Simulation summary

Formula; Space group; Case; Theory; Remark; Result
Sc3Ru3Ge2Si; P-62m; -; DFT (PBEsol); -; "D(E) averaged from about 0.2 eV below to about 0.2 eV above EF 0.302 states/eV per atom; shear modulus (VRH average) 97.18 GPa; isotropic Young's modulus in the Voigt–Reuss–Hill (VRH) scheme 243.7 GPa; single-crystal elastic constant C11 306.7 GPa; single-crystal elastic constant C12 111.4 GPa; single-crystal elastic constant C13 113.0 GPa"
Fe2RhAu; I4/mmm; -; PBEsol+SOC; -; "D(E) averaged from about 0.2 eV below to about 0.2 eV above EF 0.695 states/eV per atom; largest single-site spin moment (m_max) 2.830 μ_B; largest absolute orbital contribution to an atom's magnetic moment 0.054 μ_B"
WAg(100) surface; Cmme; 4.7 Å thick film; DFT (PBEsol); -; D(E) averaged from about 0.2 eV below to about 0.2 eV above EF 0.644 states/eV per atom
MoSi2(001) surface; Pnma; 16.7 Å thick film; TASK; -; D(E) averaged from about 0.2 eV below to about 0.2 eV above EF 0.135 states/eV per atom
Pd3Al(101) surface; I4/mcm; 6.7 Å thick film; HSE06 hybrid DFT; -; D(E) averaged from about 0.2 eV below to about 0.2 eV above EF 0.206 states/eV per atom
HfRuFeGa; F-43m; (110) surface, 4.3 Å film; SOGGA; -; "D(E) averaged from about 0.2 eV below to about 0.2 eV above EF 1.196 states/eV per atom; spin polarization near the Fermi level -57.93 %; largest single-site spin moment (m_max) 2.122 μ_B"
PdIn2(111) surface; Fm-3m; 7.3 Å thick film; r2SCAN+D3(BJ); doubtful; D(E) averaged from about 0.2 eV below to about 0.2 eV above EF 0.464 states/eV per atom
PtNi2Ge4; R-3m; -; DFT-LDA; -; D(E) averaged from about 0.2 eV below to about 0.2 eV above EF 0.343 states/eV per atom
BaCu2Si(010) surface; Pmmn; 13.1 Å thick film; r2SCAN meta-GGA; -; D(E) averaged from about 0.2 eV below to about 0.2 eV above EF 0.326 states/eV per atom
VMo; -; (001) film, about 12 Å thick ({100} on the underlying cubic axes), with W for the outermost Mo; SOGGA; -; D(E) averaged from about 0.2 eV below to about 0.2 eV above EF 1.254 states/eV per atom
CuTe2Se2; C2/c; -; DFT (PBEsol); -; D(E) averaged from about 0.2 eV below to about 0.2 eV above EF 0.401 states/eV per atom
RuNiCu2(11-20) surface; R3m; 7.7 Å thick film; DFT (PBEsol); -; D(E) averaged from about 0.2 eV below to about 0.2 eV above EF 1.171 states/eV per atom
V4Rh(001) surface; C2/m; 13.1 Å thick film; HISS; -; D(E) averaged from about 0.2 eV below to about 0.2 eV above EF 0.566 states/eV per atom
MnP-type IrSi(010) surface; Pnma; 8.1 Å thick film; DFT-LDA; -; D(E) averaged from about 0.2 eV below to about 0.2 eV above EF 0.503 states/eV per atom
Sc2Fe3Si; P63/mmc; (10-10) surface, 8.5 Å film; r2SCAN meta-GGA; -; "D(E) averaged from about 0.2 eV below to about 0.2 eV above EF 0.682 states/eV per atom; spin polarization near the Fermi level -27.08 %; largest single-site spin moment (m_max) 2.860 μ_B"
V4InGaC2(11-20) surface; P-6m2; 4.4 Å thick film; HSE06 hybrid DFT; doubtful; D(E) averaged from about 0.2 eV below to about 0.2 eV above EF 0.273 states/eV per atom